With HSE06 + Boltzmann transport with a constant mean free path, we obtain for Mo2SbS2 (P21/m) (r2SCAN-relaxed structure, b < a < c) (remark: the same calculation in r2SCAN missed its lab check; so anisotropic that a polycrystal's value can lie far from the mean) an ordinary weak-field Hall coefficient at 295 K (negative if electron-like) (averaged over directions) of 6.07 ×10⁻¹⁰ m³/C. With r2SCAN + Boltzmann transport with a constant relaxation time, we obtain for Hf6PtAl2 (P-62m) (r2SCAN-optimized geometry) (remark: this method missed its lab check on Hall coefficients for a constant mean free path; so anisotropic that a polycrystal's value can lie far from the mean) an ordinary weak-field Hall coefficient at 295 K (negative if electron-like) (field along a) of -2.88 ×10⁻¹⁰ m³/C, an ordinary weak-field Hall coefficient at 295 K (negative if electron-like) (field along c) of 12.9 ×10⁻¹⁰ m³/C and an ordinary weak-field Hall coefficient at 295 K (negative if electron-like) (averaged over directions) of 2.37 ×10⁻¹⁰ m³/C. With r2SCAN + spin-orbit coupling + Boltzmann transport with a constant mean free path, we obtain for Hg2AsF6 (C2/m) (structure optimized with r2SCAN, axes chosen so that b > c > a) (remark: the same calculation in r2SCAN missed its lab check; without dispersion, so weakly bound layers or chains may lie too far apart; so anisotropic that a polycrystal's value can lie far from the mean; numerically unsure, as it hardly conducts in one direction) an ordinary weak-field Hall coefficient at 295 K (negative if electron-like) (averaged over directions) of 24.5 ×10⁻¹⁰ m³/C. With r2SCAN + Boltzmann transport with electron-phonon scattering, we obtain for L12 ScIn3 (remark: this method missed its lab check on Hall coefficients for a constant mean free path) an ordinary weak-field Hall coefficient at 295 K (negative if electron-like) of -3.79 ×10⁻¹⁰ m³/C and a phonon-limited Hall mobility at 295 K of 25 cm²/(V s). Calculations on La3Pd4Ge4 (Immm) (crystal structure from r²SCAN, cell edges a, b, c in order of increasing length) with r2SCAN + Boltzmann transport with a constant relaxation time (remark: this method missed its lab check on Hall coefficients for a constant mean free path; so anisotropic that a polycrystal's value can lie far from the mean) yield an ordinary weak-field Hall coefficient at 295 K (negative if electron-like) (field along a) of 4.37 ×10⁻¹⁰ m³/C, an ordinary weak-field Hall coefficient at 295 K (negative if electron-like) (field along b) of 3.38 ×10⁻¹⁰ m³/C, an ordinary weak-field Hall coefficient at 295 K (negative if electron-like) (field along c) of -1.44 ×10⁻¹⁰ m³/C and an ordinary weak-field Hall coefficient at 295 K (negative if electron-like) (averaged over directions) of 2.10 ×10⁻¹⁰ m³/C. With r2SCAN + Boltzmann transport with a constant mean free path, we obtain for La5Ni2Al3 (Cmcm) (r²SCAN geometry, b < c < a setting) (remark: this method missed its lab check; the mean Hall coefficient's sign depends on the scattering that is assumed; the bands' parts of the mean Hall coefficient nearly cancel, so unequal scattering could change even its sign) an ordinary weak-field Hall coefficient at 295 K (negative if electron-like) (field along a) of 4.29 ×10⁻¹⁰ m³/C, an ordinary weak-field Hall coefficient at 295 K (negative if electron-like) (field along b) of 0.329 ×10⁻¹⁰ m³/C, an ordinary weak-field Hall coefficient at 295 K (negative if electron-like) (field along c) of 5.13 ×10⁻¹⁰ m³/C and an ordinary weak-field Hall coefficient at 295 K (negative if electron-like) (averaged over directions) of 3.25 ×10⁻¹⁰ m³/C. Calculations on CaPtAl (Pnma) (r2SCAN-relaxed structure, b < a < c) with LAK + Boltzmann transport with a constant relaxation time (remark: the same calculation in r2SCAN missed its lab check on Hall coefficients for a constant mean free path; the mean Hall coefficient's sign depends on the scattering that is assumed; so anisotropic that a polycrystal's value can lie far from the mean) yield an ordinary weak-field Hall coefficient at 295 K (negative if electron-like) (field along a) of 3.97 ×10⁻¹⁰ m³/C, an ordinary weak-field Hall coefficient at 295 K (negative if electron-like) (field along b) of -0.837 ×10⁻¹⁰ m³/C, an ordinary weak-field Hall coefficient at 295 K (negative if electron-like) (field along c) of 2.72 ×10⁻¹⁰ m³/C and an ordinary weak-field Hall coefficient at 295 K (negative if electron-like) (averaged over directions) of 1.95 ×10⁻¹⁰ m³/C. Calculations on ScAg2In (Fm-3m) (r2SCAN structure) with PBEsol + Boltzmann transport with a constant relaxation time (remark: the same calculation in r2SCAN missed its lab check on Hall coefficients for a constant mean free path; the mean Hall coefficient's sign depends on the scattering that is assumed) yield an ordinary weak-field Hall coefficient at 295 K (negative if electron-like) of -0.086 ×10⁻¹⁰ m³/C. With PBEsol + Boltzmann transport with a constant relaxation time, we obtain for cuprostibite (dicopper antimonide) (r2SCAN-optimized geometry) (remark: the same calculation in r2SCAN missed its lab check on Hall coefficients for a constant mean free path) an ordinary weak-field Hall coefficient at 295 K (negative if electron-like) (field along a) of 1.17 ×10⁻¹⁰ m³/C, an ordinary weak-field Hall coefficient at 295 K (negative if electron-like) (field along c) of 1.42 ×10⁻¹⁰ m³/C and an ordinary weak-field Hall coefficient at 295 K (negative if electron-like) (averaged over directions) of 1.26 ×10⁻¹⁰ m³/C. Calculations on CaRu2Ge2 (I4/mmm) (r2SCAN-optimized geometry) with LAK + Boltzmann transport with a constant relaxation time (remark: the same calculation in r2SCAN missed its lab check on Hall coefficients for a constant mean free path; so anisotropic that a polycrystal's value can lie far from the mean) yield an ordinary weak-field Hall coefficient at 295 K (negative if electron-like) (field along a) of -9.48 ×10⁻¹⁰ m³/C, an ordinary weak-field Hall coefficient at 295 K (negative if electron-like) (field along c) of 2.48 ×10⁻¹⁰ m³/C and an ordinary weak-field Hall coefficient at 295 K (negative if electron-like) (averaged over directions) of -5.50 ×10⁻¹⁰ m³/C. With LAK + Boltzmann transport with a constant relaxation time, we obtain for Ti2SnC MAX phase (P63/mmc) (r2SCAN structure) (remark: the same calculation in r2SCAN missed its lab check on Hall coefficients for a constant mean free path; so anisotropic that a polycrystal's value can lie far from the mean) an ordinary weak-field Hall coefficient at 295 K (negative if electron-like) (field along a) of -3.79 ×10⁻¹⁰ m³/C, an ordinary weak-field Hall coefficient at 295 K (negative if electron-like) (field along c) of -1.15 ×10⁻¹⁰ m³/C and an ordinary weak-field Hall coefficient at 295 K (negative if electron-like) (averaged over directions) of -2.91 ×10⁻¹⁰ m³/C. Calculations on SrIrIn2 (Cmcm) (structure optimized with r2SCAN, axes chosen so that b > c > a) with PBEsol + Boltzmann transport with a constant mean free path (remark: the same calculation in r2SCAN missed its lab check; the mean Hall coefficient's sign depends on the scattering that is assumed; so anisotropic that a polycrystal's value can lie far from the mean) yield an ordinary weak-field Hall coefficient at 295 K (negative if electron-like) (field along a) of -4.84 ×10⁻¹⁰ m³/C, an ordinary weak-field Hall coefficient at 295 K (negative if electron-like) (field along b) of 0.840 ×10⁻¹⁰ m³/C, an ordinary weak-field Hall coefficient at 295 K (negative if electron-like) (field along c) of 1.74 ×10⁻¹⁰ m³/C and an ordinary weak-field Hall coefficient at 295 K (negative if electron-like) (averaged over directions) of -0.752 ×10⁻¹⁰ m³/C.